Simulation summary

| Crystal | Symmetry | System | Method | DOS near E_F (about ±0.4 eV) [states/eV per atom] |
|---|---|---|---|---|
| As2Bi6La3Sb | C2/m | +1% isotropic strain within the (010) plane | DFT-LDA | 0.568 |